Simulation summary

With DFT (r2SCAN), we obtain for ReW3Zr2 in R-3m a formation energy of -0.23 eV atom⁻¹. Calculations on Ga3Ti4Lu2N3 in Cmcm with DFT-PBEsol yield a formation energy of -1.33 eV atom⁻¹. Calculations on In2Cd8Tl3Te5F11 in P-4m2 with r2SCAN+rVV10 yield a formation energy of -1.57 eV atom⁻¹. With DFT (r2SCAN), we obtain for CuBC4N4 in P-43m a formation energy of 0.21 eV atom⁻¹. With DFT (r2SCAN), we obtain for SrLa5Ga5SiO18 in P3 a formation energy of -2.98 eV atom⁻¹. Calculations on Be3ZnLi2B2O8 in P-4 with DFT (r2SCAN) yield a formation energy of -2.51 eV atom⁻¹. With DFT (r2SCAN), we obtain for W2NiC3 in R3m a formation energy of 0.21 eV atom⁻¹. Calculations on Al2Co7Fe11 in P4/mmm with DFT (r2SCAN) yield a formation energy of -0.22 eV atom⁻¹.